Calculated properties

When the cesium strontium tin selenide Cs4SrSn3Se9 (R3, #146) is calculated with r2SCAN+rVV10 shifted to the HSE06 gap, the calculated absorption onset energy minus bandgap is 0.11 eV, the direct absorption edge (α = 10 μm⁻¹) is 2.96 eV, the direct absorption coefficient at 589 nm is 0.00 per μm and the photovoltaic efficiency limit of a 0.5 μm film from direct optical transitions is 8.3 %.